formula; symmetry; case; theory; substitution energy [eV]
NbMoSe4; P-6m2, hexagonal; molybdenum-site indium (InMo), 1 of 4 replaced; r²SCAN+D3(BJ); 3.80